Computed values

amorphous ternary oxide containing indium and gallium in a mole ratio of 1 to 5, Ga atom (bonded to 6 O at 1.88 to 2.15 Å), defect-free, quenched sample 1 by HSE06 on r2SCAN geometries (remark: such values missed their lab check; a learned potential made the glass) -> quadrupole coupling C_Q of ⁷¹Ga 12.0 MHz
nickel monoaluminide (NiAl) (Pm-3m), mode I cleavage on (211), cut between atomic planes 1.17 Å apart, with Ni and Al outermost on both sides by r²SCAN -> traction (at a rigid opening of 1.4 Å) 17.4 GPa, traction (at a rigid opening of 1.9 Å) 10.2 GPa, traction (at a rigid opening of 2.6 Å) 4.59 GPa, traction (at a rigid opening of 3.6 Å) 1.24 GPa